First-principles data

At the GGA-PBE level, the (001) surface of RhSi [P21/c] (10.2 Å film) shows a surface energy of 1.47 J m⁻².

At the GGA-PBEsol level, the (10-10) surface of wurtzite CdTe [P63mc] (15.9 Å film) shows a surface energy of 0.25 J m⁻².

At the PET-MAD-S 1.6 (machine-learned potential) level, the (010) surface of Ta3CN2 [#38] (9.2 Å thick) shows a surface energy of 3.10 J m⁻².

According to LDA, the (11-20) surface of alpha-molybdenum diboride (10.6 Å thick) (remark: doubtful: it includes the strain energy of another functional's geometry) has a surface energy of 2.78 J m⁻².